Simulation summary

According to LAK, ordered Sc₀.₂₅In₀.₇₅N in Pm-3m has a ScN–InN mixing energy (Fm-3m endmembers as reference) of 46.65 meV/atom.
At the PBEsol level, N on the O site (NO) (next to 2 Ge and 1 Hf) in HfGe₂SiO₈ in Cmmm (6.25% N substitution) shows a calculated width of the largest electronic gap close to EF of 1.877 eV and a calculated energy of the lowest unoccupied state relative to the highest occupied state of 0.194 eV.
According to r²SCAN+rVV10, a 2D sheet of GeSb₂SeTe₃ in R3m (1 ML) (remark: doubtful) has a CBM depth below vacuum of 4.23 eV.
At the PBE level, a neutral Si vacancy (3-fold site) in Si2CGe in P63mc (32-atom cell) shows an electronic density of states near the Fermi level (within about 0.4 eV) of 0.189 states/eV per atom.
At the LDA level, BaSi in Cmcm (remark: doubtful) shows an average Fermi velocity of 2.859 10⁵ m/s.
Measurements on undoped Se (gray, helical chains, P3121) find a band gap of 1.84 eV. According to PBE+D3(BJ), substitutional As (AsSe) in trigonal Se in P3₁21 (1-in-27 replacement) (remark: doubtful) has a calculated width of the largest electronic gap close to EF of 0.464 eV.
At the MACE-MPA-0 (machine-learned potential) level, SrCa2PbO in P4/mmm shows a Debye temperature ΘD from the average sound velocity of 298.6 K.
According to HSE06@PBE, the (100) surface of MgSiO3 in C2/m (10.4 Å film) has a CBM depth below vacuum of 3.08 eV.
According to LDA, the (11-20) surface of CaBe2As2 in P-3m1 (7.6 Å film) has an ionization energy of 4.29 eV.
At the PBE+D3(BJ) level, Sn₄Si₇Ge in Cm shows a SnSi₂–SnGe₂ mixing energy (Cm endmembers as reference) of 3.189 meV/atom.
At the r²SCAN+D3(BJ) level, a 2D sheet of ordered W₀.₅Mo₀.₅Se₂ in Pmma (1 ML) shows a cleaving energy of 0.45 J m-2.
At the r²SCAN level, a neutral Li interstitial (Liᵢ) in MgPbSeTe in R3m (28-atom host supercell) shows a calculated width of the largest electronic gap close to EF of 0.814 eV and a calculated energy of the lowest unoccupied state relative to the highest occupied state of 0.000 eV.